Computed values

With r2SCAN+D3(BJ), we obtain for a two-dimensional structure of ordered In<sub>0.25</sub>Ga<sub>0.75</sub>Se (No. 8) (thickness of 2 layers) (remark: doubtful) a conduction band minimum below the vacuum level of 4.1 eV.

With r2SCAN+rVV10, we obtain for ordered Sr<sub>2</sub>Sn<sub>0.5</sub>Si<sub>0.5</sub>O<sub>4</sub> (No. 22) (remark: doubtful: it includes the strain energy of another functional's geometry) an excess enthalpy over a mechanical mixture of Fddd Sr<sub>2</sub>SiO<sub>4</sub> and Fddd Sr<sub>2</sub>SnO<sub>4</sub> of 24.53 meV/atom.